Calculated properties

We ran GGA-PBEsol on V_Mg× in Mg₂InAl₃O₈ in C2/m (supercell of 28 atoms) and found that its net spin magnetization integrated over the cell is 2 Bohr magnetons and its largest on-site spin moment is 0.352 Bohr magnetons.
We ran GGA-PBEsol on V_C× in TlCrC₂O₆ in R3̄ (supercell of 30 atoms) and found that its net spin magnetization integrated over the cell is 5 Bohr magnetons and its largest on-site spin moment is 1.338 Bohr magnetons.
We ran vdW-DF2 on a neutral Ga-on-P antisite (site 3 of 8) in Ga3AlP4 in P3m1 (48-atom cell) (remark: doubtful) and found that its net spin magnetization integrated over the cell is 0.117 Bohr magnetons and its largest on-site spin moment is 0.016 Bohr magnetons.
When Ge_N in La₄NS₃Cl₃ in P6₃mc (1 in every 4 substituted) is calculated with LDA, the net spin magnetization integrated over the cell is 1 Bohr magnetons and the largest on-site spin moment is 0.446 Bohr magnetons.
We ran rVV10 on H_O in GeO in Pca2₁ (1 in every 16 substituted) and found that its net spin magnetization integrated over the cell is 1 Bohr magnetons and its largest on-site spin moment is 0.121 Bohr magnetons.
When Sn substituting for Al in YMnAlS4 in Imma (1 in 4) is calculated with EV93 (remark: not the ground state; doubtful: the moment doesn't fit the electron count, so bands are partly filled on this k-mesh), the net spin magnetization integrated over the cell is 19.3 Bohr magnetons and the largest on-site spin moment is 4.347 Bohr magnetons.
When Sb_S (site 2 of 4) in Ag₂ZnSiS₄ in Pc (1 in every 16 substituted) is calculated with r2SCAN+D3(BJ)-ATM, the net spin magnetization integrated over the cell is 1 Bohr magnetons and the largest on-site spin moment is 0.248 Bohr magnetons.
When a neutral Sb interstitial in CsKAgSb in P21/m (32-atom cell) is calculated with CAM-B3LYP, the net spin magnetization integrated over the cell is 1 Bohr magnetons and the largest on-site spin moment is 0.251 Bohr magnetons.
We ran r²SCAN on Au_Ti (site 1 of 2) in La₄Ti₃O₁₂ in R3̄ (1 in every 6 substituted) and found that its net spin magnetization integrated over the cell is 1 Bohr magnetons and its largest on-site spin moment is 0.354 Bohr magnetons.
When Cl_O (next to 1 H and 1 Se) in KHSeO₃ in P1̄ (1 in every 12 substituted) is calculated with mBEEF, the net spin magnetization integrated over the cell is 1 Bohr magnetons and the largest on-site spin moment is 0.380 Bohr magnetons.
When a neutral K vacancy in KNa2AsI6 in R3 (40-atom cell) is calculated with r2SCAN+D3(BJ) (remark: doubtful: the moment doesn't fit the electron count, so bands are partly filled on this k-mesh), the net spin magnetization integrated over the cell is 0.886 Bohr magnetons and the largest on-site spin moment is 0.079 Bohr magnetons.
When a neutral P vacancy (3-fold site) in SrP4 in P21/c (30-atom cell) is calculated with r²SCAN, the net spin magnetization integrated over the cell is 1 Bohr magnetons and the largest on-site spin moment is 0.229 Bohr magnetons.